Calculated properties

| compound | system | theory | remark | result |
|---|---|---|---|---|
| gaseous TeOCl2 | name: dichlorooxotellurium | G0W0@ωB97X-D3(BJ)//ωB97X-D3(BJ) | not checked against measurements | binding energy of occupied level 2 counted down from the HOMO, degenerate levels counted once 11.3 eV; binding energy of occupied level 3 counted down from the HOMO, degenerate levels counted once 11.9 eV; binding energy of occupied level 4 counted down from the HOMO, degenerate levels counted once 12.2 eV; binding energy of occupied level 5 counted down from the HOMO, degenerate levels counted once 12.7 eV; binding energy of occupied level 6 counted down from the HOMO, degenerate levels counted once 13.8 eV; binding energy of occupied level 7 counted down from the HOMO, degenerate levels counted once 14.5 eV |
| gas-phase oxidative addition Pt(CH3)2(cod) + H2S → PtH(CH3)2(cod)(SH) | cod: 1,5-cyclooctadiene | ωB97X-D3(BJ) | the path may end in a higher isomer of the product | Hirshfeld charge at the Pt center of the product 0.46 e |